We ran DFT-PBE on WFe in Cmmm and found that its electronic density of states near the Fermi level (within about 0.4 eV) is 0.795 states/eV per atom and its maximum spin magnetic moment on a single atom is 1.936 Bohr magnetons.
When Sc<sub>2</sub>V in P-6m2 is calculated with DFT-PBE, the calculated VBM–CBM gap is 0.00 eV.
We ran DFT (r2SCAN) on KSbS<sub>2</sub> in C2/c (under +3.38% shear between [001] and [010]) and found that its electron effective mass m* is 0.50 m_e.
When BiSbTe<sub>3</sub> in Cm is calculated with PBE+D3(BJ) (remark: doubtful), the electronic density of states near the Fermi level (within about 0.2 eV) is 0.048 states/eV per atom.
When a two-dimensional structure of aluminum nitride is calculated with DFT-PBEsol, the average distance from each atom to its closest neighbor is 1.798 Å, the thickness between the outermost atoms is 0.000 Å, the a-axis length is 3.115 Å and the average distance from the Al site to its 3 nearest neighbors is 1.798 Å.
We ran DFT (LDA) on ZrHf3Si4 in Pm (at 2 GPa) and found that its volume per atom is 16.3 Å^3/atom.
We ran DFT (LDA) on PtPdTe2Se2 in Pm (at 0.5 GPa) and found that its calculated VBM–CBM gap is 0.00 eV.
When scheelite-type zirconium silicate (+2% (100) biaxial strain) is calculated with DFT (r2SCAN) (remark: doubtful), the electron effective mass m* is 3.78 m_e.
We ran DFT (r2SCAN) on Co<sub>4</sub>NiSi<sub>10</sub> in R-3m and found that its formation energy is -0.42 eV per atom.
We ran DFT-PBEsol on FeCoNiAl in P4mm (under +3% shear between [100] and [001]) and found that its electronic density of states near the Fermi level (within about 0.2 eV) is 0.914 states/eV per atom, its average electron speed at the Fermi level is 2.296 10⁵ m/s, its spin polarization ratio near the Fermi energy is -59.61 %, its maximum spin magnetic moment on a single atom is 2.749 Bohr magnetons, its E(ε) − E(0) is 3.998 meV/atom and its shearing stress (τ) is 3.777 GPa.
We ran PBE+D3(BJ) on Mo3ReS5Se3 in No. 156 (+2% axial strain in the [1-100] direction) and found that its total magnetic moment per atom is 0.04 μB/atom.
When BaPbHf<sub>2</sub>O<sub>6</sub> in P4/mmm (under +6.75% shear between [110] and [001]) is calculated with DFT (LDA) (remark: doubtful), the direction-averaged hole mass m<sub>h</sub> (harmonic mean) is 1.443 m_e.
We ran PET-MAD-S 1.6 (machine-learned potential) on CuGaSSe in Cc (+1.2% (100) biaxial strain) and found that its volume per atom is 20.5 Å^3/atom.
We ran DFT-PBE on Lu<sub>3</sub>Ni<sub>6</sub>Si<sub>2</sub> in Im-3m and found that its volume per atom is 14.7 Å^3/atom.
We ran DFT (r2SCAN) on RuIrO<sub>4</sub> in P-42<sub>1</sub>m and found that its electronic density of states near the Fermi level (within about 0.4 eV) is 0.457 states/eV per atom.
We ran MACE-MPA-0 (machine-learned potential) on TiTaCSi in R3m and found that its bulk modulus K is 166 GPa.